Computed values

Q: What does PBE0-1/3 give for ZrGe2C3 [Imm2] (in the ZrSi2C3 lattice)?
A: The calculated direct band gap is 2.560 eV.

Task: estimate the DFT-HSE06 result for Cu2GaAsSe4 [I-42m].
Answer: calculated direct band gap 1.125 eV

Task: estimate the DFT-r2SCAN result for SnYLa2 [P4/mmm].
Answer: electronic density of states near the Fermi level (within about 0.2 eV) 1.181 states/eV per atom, ⟨vF⟩ 3.230 10⁵ m/s, Drude ħω_p (rms average over x, y and z) 3.479 eV, basal-plane Drude plasma energy ħω_p 3.448 eV, free-carrier plasma energy in the c direction 3.541 eV and orientationally averaged ρλ figure of merit 16.61 10⁻¹⁶ Ω m²

Task: estimate the DFT-r2SCAN result for PdTiBa2O6 [Fm-3m].
Answer: volume per atom 12.8 A^3/atom

Task: estimate the DFT-PBEsol result for SnSrF6 [R-3] (remark: without LO-TO splitting).
Answer: ω_max(Γ) 593 cm-1

Q: What does LAK give for NiRu2Y3 [P4/mmm] (biaxial ε∥ = +1%, (110) plane)?
A: The calculated Eg is 0.00 eV.

Q: What does SevenNet-0 (machine-learned potential) give for CuZr2H2 [I4/mmm]?
A: The lowest optical phonon frequency at Γ (imaginary shown as negative) is 94.25 cm-1.

Task: estimate the r²SCAN+D3(BJ) result for Cd4BrCl7 [Pm] (remark: doubtful).
Answer: hole effective mass mh* harmonically averaged over directions 1.304 m_0

Task: estimate the DFT-HSE06 result for VO [P4/nmm].
Answer: electronic density of states near the Fermi level (within about 0.2 eV) 0.471 states/eV per atom and ⟨vF⟩ 5.164 10⁵ m/s

Q: What does DFT-PBEsol give for WSc2C2 [C2/c]?
A: The electronic density of states near the Fermi level (within about 0.2 eV) is 0.468 states/eV per atom, the G_Hill is 111.8 GPa, the E_Hill is 272.2 GPa, the Poisson's ratio (Voigt–Reuss–Hill average) is 0.217, the polycrystalline P-wave velocity is 6.538 km/s and the transverse acoustic velocity vT in polycrystalline form is 3.931 km/s.

Q: What does DFT-r2SCAN give for AuPtRuV [Pmmm] (biaxial ε∥ = +1.5%, (100) plane) (remark: doubtful)?
A: The lowest optical phonon frequency at Γ (imaginary shown as negative) is 83.97 cm-1.

Task: estimate the HSE06+D3(BJ) result for HfSeTe [P3m1].
Answer: electronic density of states near the Fermi level (within about 0.2 eV) 0.149 states/eV per atom

Q: What does GFN1-xTB (tight binding) give for Al4PAs2Sb [I-42m]?
A: The G_Hill is 28.84 GPa, the E_Hill is 76.10 GPa, the single-crystal elastic constant C11 is 94.33 GPa, the single-crystal elastic constant C12 is 57.66 GPa, the single-crystal elastic constant C13 is 58.77 GPa and the single-crystal elastic constant C33 is 93.25 GPa.

Q: What does DFT-HSE06 give for ordered BaSe0.25S0.5Te0.25 [Pmmm]?
A: The lowest optical phonon frequency at Γ (imaginary shown as negative) is 39.82 cm-1.

Task: estimate the DFT-HSE06 result for ScLuS2F2 [Imma].
Answer: maximum phonon frequency at Γ (simulation cell) 415.9 cm-1 and ΔH_mix relative to ScSF (P4/nmm) and LuSF (P4/nmm) 15.75 meV atom⁻¹

Q: What does DFT-PBEsol give for Mg2SeTe [P4/mmm] (remark: doubtful)?
A: The εs is 48.8.

Q: What does BLYP give for Ag2CdGeS4 [I-4] (remark: doubtful: it includes the strain energy of another functional's geometry)?
A: The formation energy is -0.34 eV atom⁻¹.

Q: What does rSCAN give for InAgPtMg [F-43m]?
A: The volume per atom is 17.6 A^3/atom.

Q: What does DFT-r2SCAN give for AgIrCa2C [P4/mmm]?
A: The electronic density of states near the Fermi level (within about 0.2 eV) is 0.335 states/eV per atom.

Task: estimate the DFT-PBEsol result for AgCu5 [R32].
Answer: lowest optical phonon frequency at Γ (imaginary shown as negative) 92.18 cm-1, 300 K lattice-scattering resistivity in the basal plane 2.715 μΩ cm, phonon-limited resistivity along the c axis at 300 K 3.005 μΩ cm, electron-phonon coupling constant λ 0.173 and average distance an electron travels between collisions at 300 K 29.33 nm

Q: What does DFT-r2SCAN give for ordered Sn0.25Ge0.75 [R-3m] (+3% uniaxial deformation along [11-20], cell otherwise fixed)?
A: The lowest optical phonon frequency at Γ (imaginary shown as negative) is 40.58 cm-1.

Task: estimate the DFT-r2SCAN result for Nb2TaC3 [P-6m2] (in the TaMo2C3 lattice).
Answer: electronic density of states near the Fermi level (within about 0.4 eV) 0.659 states/eV per atom

Task: estimate the optB86b-vdW result for PbHf2 [Cmcm] (in the Ti2Pb lattice).
Answer: electronic density of states near the Fermi level (within about 0.2 eV) 0.681 states/eV per atom

Task: estimate the DFT (LDA) result for Al3CuNiPt [P3m1].
Answer: volume per atom 12.7 A^3/atom